Crystal  Symmetry  System  Functional  Defect formation energy [eV]
SrRhGe2Si  I4mm  neutral vacant strontium site, 45-atom cell, from the pure elements  DFT-r2SCAN  4.0